{"formula": "orthorhombic CsPbBr₃", "sg": "#62", "case": "uniaxial strain ∥ [100]: -1%", "xc": "PBE", "remark": "doubtful: the result may have an error that comes from the set-up or the analysis", "average electron effective mass [mₑ]": 0.67}
{"formula": "In₃AlP₂As₂", "sg": "#160", "case": "uniaxial strain ∥ [11̄00]: -1.5%", "xc": "PBE", "remark": "doubtful: the gap is so narrow that the bands may be inverted", "average electron effective mass [mₑ]": 0.03}
{"formula": "K2MgHfO4", "sg": "C2/m", "case": "-1% uniaxial strain along [001]", "xc": "PBE", "average electron effective mass [mₑ]": 0.79}
{"formula": "barium lanthanum tantalum oxide Ba₂LaTaO₆", "sg": "#12", "case": "+1% (001) biaxial strain", "xc": "PBEsol", "remark": "doubtful", "average electron effective mass [mₑ]": 0.75}
{"formula": "Sr2MgWO6", "sg": "I4/m", "case": "at 5 GPa", "xc": "PBE", "remark": "doubtful", "average electron effective mass [mₑ]": 1.20}
{"formula": "gallium aluminum nitride GaAl₂N₃", "sg": "#156", "case": "-1% (0001) biaxial strain", "xc": "GLLB-SC", "average electron effective mass [mₑ]": 0.31}
{"formula": "ZnGa2Se4", "sg": "I-4", "case": "on the lattice of CdGa2Se4", "xc": "GLLB-SC", "average electron effective mass [mₑ]": 0.16}
{"formula": "sodium cobalt tin oxide Na₂CoSnO₄", "sg": "#12", "case": "+2% (001) biaxial strain, out-of-plane dimension fixed", "xc": "r²SCAN", "remark": "doubtful: the result may have an error that comes from the set-up or the analysis", "average electron effective mass [mₑ]": 0.40}
{"formula": "CuBiNCl", "sg": "#160", "xc": "rev-vdW-DF2", "remark": "doubtful", "average electron effective mass [mₑ]": 0.30}
{"formula": "LiAuCl2", "sg": "P3m1", "xc": "PBE", "average electron effective mass [mₑ]": 0.36}
{"formula": "α-Rh₂O₃", "xc": "revTPSS", "average electron effective mass [mₑ]": 2.77}
{"formula": "ordered Ge₁.₅Si₁.₅N₄", "sg": "#6", "xc": "GLLB-SC", "average electron effective mass [mₑ]": 0.36}